According to PBE+D3(BJ), a neutral Sb antisite on the Se site (6-fold site) in Sb2Se2Te in R3m (biaxially strained by +3% in the (0001) plane, supercell of 35 atoms, pure-element chemical potentials) has a defect formation energy of 1.24 eV.

At the DFT (LDA) level, a sheet of Sn3S4Se2 in Cm (2 layers) (remark: doubtful) shows an ionization energy of 6.05 eV.

At the DFT (PBE) level, the (110) surface of Pb5S4Te in C2/m (8.2 Å thick) shows an electron affinity of 3.48 eV.

At the PBE+D3(BJ) level, a two-dimensional (2D) nanosheet of Janus PtSSe in P3m1 (2 ML) shows a mean distance to the nearest neighbour of 2.448 Å, a height between the outermost atoms of 7.412 Å and a mean spacing of the layers of 4.859 Å.

According to PET-OMat-S (machine-learned potential), the (100) surface of SnSi2Ge3 in I-4m2 (8.1 Å film, hydrogen-capped) has a surface energy relative to the bulk and H2 molecules of 0.181 J/m².

According to DFT (r2SCAN), I substituting for S (next to 3 Mo) in TaMoS4 in P-6m2 (1 in 36) has a density of states within about 0.4 eV of the Fermi level of 0.277 states/eV per atom.

According to PET-MAD-S 1.6 (machine-learned potential), Al5As5InP in Pm has a bulk modulus of 67 GPa.

According to DFT (PBE), the (111) surface of bcc In (4.3 Å thick) (remark: doubtful: it includes the strain energy of another functional's geometry) has a surface energy of 0.39 J/m2. Experiment gives In (I4/mmm) a mean surface energy of 0.674 J/m² (high temperature, near melting point).